DFT results

formula & symmetry & case & functional & remark & result \\
\hline
amorphous InGaO_x (In/Ga = 3/1) & - & In atom (neighbours O at 2.09, 2.13, 2.16, 2.17 and 2.35 Å; H at 1.90 Å; nearest metal In at 3.05 Å; 1.9 Å from the defect) at interstitial H (charge -1; as H on metal; nearest metals In at 1.9 Å, In at 2.0 Å, In at 3.2 Å, In at 3.4 Å and In at 3.5 Å) & r²SCAN & not checked against measurements; a learned potential made the glass; usually not the lowest form at this charge; without the cell's charged background, about 0.2 eV higher per unit of positive charge; with the core hole its sign may differ & In 1s BE shift (initial state only) vs. mean In BE of the defect-free film -0.23 eV; initial-state In 1s core-level binding energy shift relative to the same atom in the defect-free structure -0.33 eV \\
tetragonal zirconia & - & Mo in an interstitial position & r²SCAN with HSE06 band edges & a lower state may be missing; less sure for a partly filled d or f shell; an unsure finite-size correction; the host's gap may be too narrow & (+3/+2) defect level above the top of the valence band 2.65 eV; (+3/+2) defect level below the bottom of the conduction band 3.06 eV \\
(110) titanium monosilicide surface & Pnma & outer planes as cut: Si/Ti/Ti/Si at depths of 0.0/0.4/0.9/1.3 Å, axes: 6.5 × 3.6 × 5.0 Å & rev-vdW-DF2 & not checked against measurements & work function 4.49 eV \\
interstitial F in amorphous In-Ga-Zn-O with an In:Ga:Zn atomic ratio of 1:4:1 & - & charge -1, as a fluoride ion, with F bonded to Ga at 2.07 Å, Ga at 2.24 Å, In at 2.35 Å & r²SCAN & a learned potential made the glass & harmonic frequency of the defect's highest localized mode with the host clamped 301 1/cm; AIM charge q(F) of that atom -0.81 e \\
titanium disilicide & Fddd & interstitial C (C_i) diffusion, with a the shortest axis and c the longest, at the highest saddle for diffusion along [100], C next to 3 Si and 2 Ti & r²SCAN & - & ħω of C (softer of two modes perpendicular to the path, fixed host) 41 meV; upper local-mode energy ħω_⊥ of carbon transverse to the path (frozen host) 80 meV \\
amorphous GaZnO_x (Ga/Zn = 1/5) & - & Zn atom (bonded to 5 O at 2.05 to 2.18 Å), defect-free, melt-quenched sample 1 & LAK on r²SCAN geometries & such values missed their lab check; a learned potential made the glass & nuclear quadrupole coupling constant C_Q of ⁶⁷Zn 16.1 MHz \\
Ga0.75Sc0.25N in the rock-salt (B1) structure with O replacing 6.25% of the anions and 2.08% of the cation sites left vacant for charge compensation & - & zero pressure, one Ga35Sc12N45O3 SQS & HSE06 on r²SCAN+rVV10 geometries & not checked against measurements & valence band top measured from that of the wurtzite phase, using anion alignment -0.11 eV; LUMO level relative to the wurtzite phase's LUMO, aligned at the anions 0.29 eV \\
gas-phase reaction Mo(CH2CHCH2)Cp(CO)2 → Mo(CH2CHCH2)Cp(CO) + CO & - & - & r²SCAN-D4//PBE0-D3(BJ) & the same calculation in ωB97M-V missed its lab check; a ground state's spin is unsure & enthalpy of reaction at 298 K 228.7 kJ mol⁻¹ \\